Calculated properties

InGaZnO₄ in the amorphous phase, O atom (bonded to 1 In, 2 Ga and 1 Zn at 1.90 to 2.32 Å), defect-free, melt-quenched sample 4
functional: LAK on r2SCAN geometries
remark: such values missed their lab check; a learned potential made the glass
C_Q (e²qQ/h) of ¹⁷O: 2.89 MHz

a-InGaZnO (In:Ga:Zn = 1:3:6), O atom (bonded to 2 Ga and 1 Zn; to 2 Ga and 2 Zn without the defect; 2.87 Å from the defect) at an O vacancy holding one H (charge -1; as H on metal; the missing O was bonded to 1 In, 1 Ga and 1 Zn; nearest metals Ga at 2.1 Å, Zn at 2.3 Å, Zn at 3.1 Å, In at 3.4 Å and Zn at 3.5 Å)
functional: LAK on r2SCAN geometries
remark: such values missed their lab check; a learned potential made the glass; it may ionize in a larger cell; metals trap two of the electrons, and in HSE06 such forms are almost never as stable as charge +1
C_Q (e²qQ/h) of ¹⁷O: 3.91 MHz

a-InGaZnO (In:Ga:Zn = 2:1:1), O atom (bonded to 2 Ga and 2 Zn; 2.91 Å from the defect) at an O vacancy holding one H (charge +1; as H on metal; the missing O was bonded to 2 In and 2 Zn; nearest metals Zn at 1.8 Å, Zn at 2.0 Å, In at 2.3 Å, In at 2.6 Å and Ga at 3.4 Å)
functional: HSE06 on r2SCAN geometries
remark: such values missed their lab check; a learned potential made the glass
C_Q (e²qQ/h) of ¹⁷O: 1.80 MHz